Formula & System & Theory & Remark & Reverse barrier height, E$_b$,rev, from products at infinite separation on the surface [eV] \\
\hline
the reaction H2* + F* → HF* + H* on Mo(110) precovered with 7.1 F per nm² & 1.12 nm² cell & RPBE//rev-vdW-DF2 & the layer rearranges into a higher form than its reference, and a lower one may exist; an adsorbed state may be short-lived & 0.49 \\